First-principles data

tetragonal Cs2SnBr2Cl4 (I4/mmm, No. 139) by derived from the RPA on the volume (on PBEsol's orbitals) -> theoretical density from the RPA equilibrium volume 3.95 g/cm^3
cubic Ag2MoO4 (Fd-3m, No. 227) by derived from the RPA on the volume (on PBEsol's orbitals) -> theoretical density from the RPA equilibrium volume 6.11 g/cm^3 [experimental value: density = 6.18 g/cm³ (cubic, 298 K)]
rhombohedral LaGaO3 (R-3c) by derived from the RPA on the volume (on PBEsol's orbitals) -> theoretical density from the RPA equilibrium volume 7.21 g/cm^3 [experimental value: LaGaO3 (perovskite, Pnma): density = 7.208 g/cm³ (from unit-cell volume)]
rhombohedral La2CdGeO6 (R-3, No. 148) by derived from the RPA on the volume (on PBEsol's orbitals) -> theoretical density from the RPA equilibrium volume 7.16 g/cm^3